DFT results

Formula	System	Functional	Result
second intermediate in the aqueous cleavage of the Si-O bond of Si(OH)3-OH by HF2⁻	4 further explicit waters, etchant at 1 mol/L, associative path; at this point: adduct	B3LYP-D4/C-PCM	Si–O distance to the leaving group 1.886 Å; new Si–F bond length 1.708 Å; angle between the newly formed bond and the leaving-group bond 175 °
second intermediate in the aqueous cleavage of the Si-O bond of Si(CF3)(OH)2-OSiH3 (a cluster model of a low-k film or a silane's monolayer) by H3PO4	3 further explicit waters, etchant at 1 mol/L, associative path; at this point: adduct	B3LYP-D4/C-PCM	Si–O distance to the leaving group 1.900 Å
intermediate in the aqueous cleavage of the Si-O bond of Si(CH2CH2CF3)(CH3)2-OSiH3 (a cluster model of a silylated oxide or low-k film) by HF2⁻	3 further explicit waters, etchant at 1 mol/L, associative path; at this point: adduct	B3LYP-D4/C-PCM	Si–O distance to the leaving group 1.917 Å; new Si–F bond length 1.899 Å; angle between the newly formed bond and the leaving-group bond 178 °
second intermediate (Int2) for HF2⁻ attack on SiF3-OSi(OH)3 (a cluster representing SiO2) leading to Si–O bond rupture in water	2 further explicit waters, etchant at 1 mol/L, associative path; at this point: adduct	B3LYP-D4/C-PCM	Si–O distance to the leaving group 1.746 Å
third transition state in the aqueous cleavage of the Si-O bond of SiF-O at a corner of the prism Si6O9, on the edge between its two triangles, whose other corners bear H (a cluster model of SiO2) by acid hydrolysis with H3O⁺	3 further explicit waters, etchant at 1 mol/L, associative path; at this point: H transfer	B3LYP-D4/C-PCM	Si–O distance to the leaving group 1.815 Å; imaginary frequency magnitude 375 cm⁻¹
second transition state in the aqueous cleavage of the Si-O bond of Si(OH)3-OB(OH)2 (a cluster model of borosilicate glass) by HF with H3PO4	3 further explicit waters, etchant at 1 mol/L, its parts already together, associative path; at this point: H transfer	B3LYP-D4/C-PCM	Si–O distance to the leaving group 1.735 Å; imaginary frequency magnitude 522 cm⁻¹
second activated complex formed as HF splits the silicon–oxygen bond of Si(OH)2F-OSi(OH)3 (a cluster mimicking SiO2) in aqueous solution	1 further explicit water, etchant at 1 mol/L, associative path; at this point: H transfer	B3LYP-D4/C-PCM	Si–O distance to the leaving group 1.663 Å; imaginary frequency magnitude 258 cm⁻¹
intermediate in the aqueous cleavage of the Si-O bond of Si(C(CH3)3)(CH3)2-OSiH3 (a cluster model of a silylated oxide or low-k film) by F⁻	3 further explicit waters, etchant at 1 mol/L, associative path; at this point: adduct	B3LYP-D4/C-PCM	Si–O distance to the leaving group 1.863 Å; new Si–F bond length 1.922 Å; angle between the newly formed bond and the leaving-group bond 169 °
aqueous Si(C2H5)(CH3)2-OSiH3	before any attack on the bond shown by the dash	B3LYP-D4/C-PCM	Si–O distance to the leaving group 1.673 Å
the second intermediate in the aqueous cleavage of the Si-O bond of SiF3-OSi(OH)3 (a cluster model of SiO2) by OH⁻	6 further explicit waters, etchant at 1 mol/L, associative path; at this point: adduct	B3LYP-D4/C-PCM	Si–O distance to the leaving group 1.651 Å
product complex of the gas-phase ligand exchange Cu(P(CH3)3)(acac) + SiH2Cl2 → Cu(P(CH3)3)Cl + SiH2ClOC(CH3)(CHC(CH3)(O))	singlet; acac: acetylacetonate	ωB97X-D3(BJ)	silicon–oxygen distance for the bond that the reaction forms 1.72 Å; Mayer bond order for the silicon–oxygen bond established in the course of the reaction 1.50
transition state 1 in the aqueous-phase Si–O scission of the SiO2 model cluster Si(OH)3-OSi(OH)3 by HF	6 further explicit waters, etchant at 1 mol/L, associative path; at this point: Si-F forms	B3LYP-D4/C-PCM	Si–O distance to the leaving group 1.622 Å; imaginary frequency magnitude 183 cm⁻¹; length of the forming Si–F bond 2.227 Å; angle between the forming bond and the leaving-group bond 85 °
the second transition state in the aqueous cleavage of the Si-O bond of SiF3-OSi(CH3)3 (a cluster model of a silylated oxide or low-k film) by water	3 further explicit waters, in pure water, associative path; at this point: H transfer	B3LYP-D4/C-PCM	Si–O distance to the leaving group 1.633 Å; imaginary frequency magnitude 333 cm⁻¹
the second intermediate in the aqueous cleavage of the Si-O bond of Si(OH)3-OSi(OH)2F (a cluster model of SiO2) by H3PO4	3 further explicit waters, etchant at 1 mol/L, associative path; at this point: adduct	B3LYP-D4/C-PCM	Si–O distance to the leaving group 1.664 Å
the product complex of the gas-phase ligand exchange Ni(acac)2 + SiCl4 → Ni(acac)Cl + SiCl3OC(CH3)(CHC(CH3)(O))	triplet; acac: acetylacetonate	ωB97X-D3(BJ)	silicon–oxygen distance for the bond that the reaction forms 1.70 Å; Mayer bond order for the silicon–oxygen bond established in the course of the reaction 1.78
first transition state in the aqueous cleavage of the Si-O bond of SiH2(SiH3)-OH (a cluster model of silicon) by water (helped by H3PO4)	3 further explicit waters, etchant at 1 mol/L, associative path; at this point: Si-O forms and H transfer	B3LYP-D4/C-PCM	Si–O distance to the leaving group 1.830 Å; imaginary frequency magnitude 334 cm⁻¹; length of the forming Si–O bond 2.156 Å; angle between the forming bond and the leaving-group bond 177 °